Within revPBE, the (010) surface of HfSiO4 [Cmmm] (9.8 Å film) (remark: doubtful: it includes the strain energy of another functional's geometry) is found to have a γ_surf of 1.2 J m-2.

Within MACE-MPA-0 (machine-learned potential), the (010) surface of Ag2PdO2 [Immm] (11.4 Å film) is found to have a γ_surf of 0.7 J m-2.

a triclinic Bi1 Pd1 Sb1(110) slab [P1̄] (9.4 Å film) was studied in LDA (remark: doubtful: it includes the strain energy of another functional's geometry), where its γ_surf equals 0.7 J m-2.

The (001) surface of CsAlBr4 [Pnma] (5.1 Å film) was studied in WC, where its γ_surf equals 0.1 J m-2.